First-principles data

With rSCAN, we obtain for the (0 1 0) surface of Mg2Cd2HgS5 [Cm] (film thickness 4.1 Å) an electron affinity (EA) of 3.69 eV.